When CuAu-ordered In₀.₅Ga₀.₅Sb is calculated with PBEsol, the lattice constant a is 4.462 Å, the lattice constant c is 6.340 Å, the density is 5.632 g/cm³ and the mean distance to the nearest neighbour is 2.706 Å.